Calculated properties

| crystal | space group | system | theory | remark | result |
|---|---|---|---|---|---|
| reaction Mo(acac)3(g) + 15/16 Si2H6(g) → Mo(s) + 15/8 SiH3OC(CH3)(CHC(CH3)(O))(g) + 9/16 CH2CCHCCH(g) + 9/16 CH3CHO(g) + 27/16 HCHO(g) | - | acac: acetylacetonate | r2SCAN+rVV10//rev-vdW-DF2 | this method missed its lab check, putting depositions too far uphill | electronic reaction energy 5.51 eV; reaction free energy with each gas at 1 bar (200 °C) 2.92 eV; reaction free energy with each gas at 1 bar (300 °C) 2.43 eV; reaction free energy with each gas at 1 bar (400 °C) 1.95 eV |
| glassy Ga2O3 | - | O atom (bonded to 3 Ga; 3.25 Å from the defect) at interstitial H (charge +1; as a hydroxyl; nearest metals Ga at 2.4 Å, Ga at 2.5 Å, Ga at 2.8 Å, Ga at 3.0 Å and Ga at 3.1 Å) | HSE06 on r2SCAN geometries | such values missed their lab check; a learned potential made the glass; includes a lasting rearrangement of the glass | quadrupole coupling C_Q of ¹⁷O 5.81 MHz |
| *CH3C(C)CH2 → *CH3C(C)CH + *H on Mo5Si3(110) (Si-terminated) | - | - | optB88-vdW//rev-vdW-DF2 | not checked against measurements | reaction energy (each species adsorbed separately) 0.16 eV |
| substitutional N on an O site near the amorphous Al2O3/amorphous InGaZnO4 interface | - | layer: amorphous InGaZnO4, distance from interface 2: 6.6 Å, bonded atoms: 2 Ga + 1 In + 1 Zn | DFT-HSE06 | one site in one model; a metastable level; the glass itself may hold the carrier; includes a wider rearrangement of the stack; not converged with the cell's size; an unsure charge correction; this method missed its lab check; includes rebonding | vertical level above valence band of amorphous InGaZnO4 (charge +4 to +5) 0.51 eV; relaxation energy after the vertical transition (charge +4 to +5) 1.84 eV; mass-weighted displacement ΔQ between the charge states (+5/+4) 13.6 amu^½ Å |
| electron attachment to an isolated Fe(OAc)3 molecule with dissociation into neutral Fe(OAc)2 and the OAc⁻ anion | - | - | ωB97M-V//ωB97X-D3(BJ) | not checked against measurements | thermochemical threshold energy at 0 K -0.39 eV |
| saddle point for the gas-phase Ti(OH)2Cl2 + H2O → Ti(OH)3Cl + HCl protonolysis reaction | - | singlet-state reaction | ωB97X-D3(BJ) | - | Ti-Cl distance (breaking bond) 2.98 Å; Ti-Cl Mayer bond order (breaking bond) 0.32; H-O distance (breaking bond) 1.24 Å; H-O Mayer bond order (breaking bond) 0.38; Ti-O distance (forming bond) 1.93 Å; Ti-O Mayer bond order (forming bond) 0.70 |
| gaseous AuBr2 | - | name: gold dibromide | r2SCAN-D4//ωB97X-D3(BJ) | - | adiabatic electron affinity 3.90 eV |
| SiH2CH3* dissociating to CH3* + SiH2* on Si/Ti-terminated C54 TiSi2(131) in the a < b < c axis convention | - | - | r2SCAN+rVV10//rev-vdW-DF2 | not checked against measurements | reaction energy (each species adsorbed separately) 0.10 eV |
| In-Zn-O in the amorphous phase (In:Zn at. ratio 2:1) | - | In atom (with a share of the trapped electrons; neighbours O at 2.13, 2.13 and 2.33 Å; H at 2.24 Å; nearest metal In at 2.73 Å; 1.71 Å from the defect) at an O vacancy holding one H (charge -1; as H on metal; the missing O was bonded to 3 In; nearest metals In at 1.7 Å, In at 2.3 Å, In at 2.5 Å, In at 3.0 Å and In at 3.0 Å) | DFT-r2SCAN | such values missed their lab check, which had only other elements; a learned potential made the glass; the structure isn't a minimum in HSE06; it may ionize in a larger cell; metals trap two of the electrons, and in HSE06 such forms are almost never as stable as charge +1 | quadrupole coupling C_Q of ¹¹⁵In -347 MHz; field-gradient asymmetry η 0.51 |
| In-Ga-O in the amorphous phase (In:Ga at. ratio 1:1) | - | In atom (bonded to 5 O and 1 H; to 6 O without the defect; 2.28 Å from the defect) at an O vacancy holding one H (charge +1; as H on metal; the missing O was bonded to 2 In and 1 Ga; nearest metals Ga at 1.7 Å, In at 2.2 Å, In at 2.3 Å, In at 3.6 Å and In at 3.7 Å) | DFT-r2SCAN | such values missed their lab check, which had only other elements; a learned potential made the glass | quadrupole coupling C_Q of ¹¹⁵In -276 MHz; field-gradient asymmetry η 0.72 |
| aminated monoclinic HfO2(001), with 3.8 bridging NH2 and 3.8 bridging OH per nm² | - | surface Hf atom (bonded to 6 O; 1.7 Å below the adsorbate-free surface's top heavy atom) beside reacted Sn(NMe2)4 (turned into C8H25N4Sn (with H from the slab, on Hf and N)), coverage 0.95 per nm² | HSE06 ΔSCF on r2SCAN+rVV10 geometries | its lab check passed, but had no case like this; the surface is metastable, as it has a lower form; its calibration, in a metal, may not carry over; other products may be lower; less sure for a transition metal in a compound | core-level Hf 4f7/2 binding energy (from the vacuum level of the adsorbate-free surface, calibrated to one measured line) 20.35 eV |
| amorphous In-Ga oxide (In:Ga = 3:1) | - | O atom (bonded to 3 In and 1 Ga; 2.54 Å from the defect) at interstitial H (charge -1; as H on metal; nearest metals In at 1.8 Å, In at 2.3 Å, Ga at 2.4 Å, Ga at 2.6 Å and Ga at 2.9 Å) | DFT-r2SCAN | such values missed their lab check; a learned potential made the glass; it may ionize in a larger cell; usually not the lowest form at this charge | quadrupole coupling C_Q of ¹⁷O 3.58 MHz; field-gradient asymmetry η 0.40 |
| ordered Hf0.5Zr0.5O2 | No. 7 | O vacancy neighboring Y on the Zr site, O site, CN = 1 Hf + 2 Zr, ⟨d⟩ = 2.11 Å, M = 1 μB (q = 0) and 0 μB (q = -1), metastable geometry for q = -1 | HISS | the pair isn't bound at some charges; this method missed its lab check | transition level above valence band (0/-1) 5.12 eV; transition level below conduction band (0/-1) 1.38 eV |
| gaseous CoBr3 | - | name: cobalt tribromide | G0W0@ωB97X-D3(BJ)//ωB97X-D3(BJ) | not checked against measurements | binding energy of occupied level 13 (counted from the highest, with levels of like energy grouped) 13.4 eV; binding energy of occupied level 14 (counted from the highest, with levels of like energy grouped) 15.1 eV; binding energy of occupied level 15 (counted from the highest, with levels of like energy grouped) 15.8 eV; binding energy of occupied level 16 (counted from the highest, with levels of like energy grouped) 24.0 eV; binding energy of occupied level 17 (counted from the highest, with levels of like energy grouped) 24.5 eV; binding energy of occupied level 18 (counted from the highest, with levels of like energy grouped) 24.7 eV |
| diamond(111) fully terminated by H, one H per top-layer C atom | - | ordered monolayer of the alkene C6H12 (C-H* + R-CH=CH2 → C-CH2CH2R*, R = butyl), surface density 4.56 molecules per nm², 1 in each cell | rev-vdW-DF2 | - | number of gauche bonds in the tails 0 per cell; mean number of bonds to the surface 1 per molecule; bond length from the molecule's C to the surface's C 1.59 Å |
| near-interface C_O plus H in an a-SiO2/a-InGaZnO4 stack | - | in the amorphous InGaZnO4, 1.7 Å away from interface 1 | TASK | one site in one model; a metastable level in HSE06; the passivant doesn't stay bonded at the defect; includes a wider rearrangement of the stack; its depth differs with its charge; the same calculation in HSE06 missed its lab check | transition level above valence band of amorphous InGaZnO4 (+1/0) 1.46 eV |